Computed values

At the r²SCAN+rVV10 level, the (103) surface of PbSc2Te4 (I41/amd) (remark: perhaps lowered by a distortion) shows a surface energy of 0.51 J/m².
According to DFT (r2SCAN), the (011) surface of Zn2SiO4-III (Pnma) has a surface energy of 0.88 J/m².
According to DFT (r2SCAN), Th5BS4(001) surface (I4/m, #87) has a surface energy of 0.94 J/m².
At the r²SCAN+rVV10 level, wurtzite ZnSe(21-30) surface (P6_3mc, #186) shows a surface energy of 0.52 J/m². In experiments on ZnSe (F-43m), the surface energy is 0.6 J/m² ((110) face, fracture energy, fracture experiments).
At the DFT (r2SCAN) level, HoAlO3(110) surface (Pm-3m, #221) shows a surface energy of 1.17 J/m².
According to DFT (r2SCAN), CuFeO3(2-1-13) surface (R-3, #148) has a surface energy of 1.08 J/m².
At the r²SCAN+rVV10 level, LiSn(100) surface (Fd-3m, #227) (remark: perhaps lowered by a distortion) shows a surface energy of 0.28 J/m².
According to DFT (r2SCAN), ScAlO3(10-14) surface (R-3, #148) has a surface energy of 1.60 J/m².
According to DFT (r2SCAN), La2Si3O9(10-10) surface (P6_3/m, #176) has a surface energy of 0.90 J/m².
According to DFT (r2SCAN), bcc Cr(411) surface has a surface energy of 2.75 J/m². Experiment gives Cr (bcc, Im-3m) a mean surface energy of 2.2 J/m².
At the DFT (r2SCAN) level, MnPd7Ge2(101) surface (I4/mmm, #139) shows a surface energy of 1.40 J/m².
At the DFT (r2SCAN) level, the (11-23) surface of Hf3Zr9O4 (R32) shows a surface energy of 1.93 J/m².